amorphous InGaZnO4, Ga atom (bonded to 5 O; 3.43 Å from the defect) at interstitial H (charge -1; as a hydroxyl; nearest metals Zn at 2.4 Å, Zn at 2.5 Å, In at 2.6 Å, Zn at 3.0 Å and Ga at 3.4 Å); LAK on r2SCAN geometries (remark: such values missed their lab check; a learned potential made the glass; metals trap two of the electrons, and in HSE06 such forms are almost never as stable as charge +1; the sign means little, as η is near 1); ⁷¹Ga NMR quadrupolar coupling parameter C_Q 9.3 MHz